Computed values

Fe2CoNi in P4/mmm, tetragonal (ε_[001] = +0.5%, uniaxial) was studied in EAM (force field) (remark: doubtful: it relaxed to a cell whose proportions differ from the given one's by over 8%), where its energy relative to the unstrained cell equals 0.043 meV/atom and its uniaxial stress, positive in tension equals 0.260 GPa.

Within r2SCAN meta-GGA, beta-cobalt metal (FM spin arrangement) is found to have a net moment of 1.83 μB/atom. When Co (close-packed cubic, Fm-3m) is measured, the saturation moment per atom is 1.7 μB.

NbW3 in R-3m was studied in DFT (PBE), where its density of states within about 0.4 eV of the Fermi level equals 1.065 states/eV per atom.

Within GLLB-SC, titanium(IV) oxide-B is found to have a theoretical band gap of 5.02 eV. Measurements on TiO2 (C2/m) find a band gap of 3.0 eV (TiO2 (B), n-type).

Within SevenNet-0 (machine-learned potential), HfTi2Nb3N6 in C2/m, monoclinic is found to have an energy of formation of -1.39 eV/atom.

Within DFT (PBEsol), TiCoAl2 in Fm-3m, cubic (at a pressure of 4.5 GPa) (remark: doubtful) is found to have a net moment of 0.34 μB/atom.

Within DFT (PBE), Mn2SeSO8 in Amm2, orthorhombic (biaxial ε∥ = -1%, (001) plane) is found to have a net moment of 0.83 μB/atom.

Nb2WMo in Pmm2, orthorhombic (at a pressure of 4 GPa) was studied in WC, where its density of states within about 0.2 eV of the Fermi level equals 0.576 states/eV per atom.

CoZnSiO4 in Imma, orthorhombic was studied in DFT (PBEsol), where its energy of formation equals -1.74 eV/atom.

Within r2SCAN meta-GGA, NaNbN2 in R-3m, rhombohedral is found to have a volume of 11.9 Å³/atom.

pyrochlore yttrium hafnate (at a pressure of 4 GPa) was studied in DFT (PBEsol) (remark: without LO-TO splitting), where its top optical phonon equals 815 cm-1.

HgZnSeTe in P3m1 (+3% biaxial strain in the (11-20) plane) was studied in r2SCAN meta-GGA, where its volume equals 29.9 Å³/atom.

Within PBE0@PBE, Ga2AlAs3 in Imm2 (+2% biaxial strain in the (001) plane) is found to have a theoretical smallest direct gap of 1.993 eV.

TiVSi4 in Amm2, orthorhombic (+2.4% biaxial strain parallel to (010), zero out-of-plane strain) was studied in PET-OMat-S (machine-learned potential), where its energy relative to the unstrained cell equals 14.21 meV/atom and its mean in-plane stress, positive in tension equals 6.652 GPa.

Hf2PbSiO8 in I-4m2 was studied in DFT (PBE), where its energy of formation equals -2.52 eV/atom.

Cs2S3 (dicesium trisulfide) in Cmc21, orthorhombic (under +5.4% shear between [010] and [001]) was studied in DFT (PBEsol) (remark: doubtful), where its hole mass (harmonic mean over directions) equals 2.982 m_e.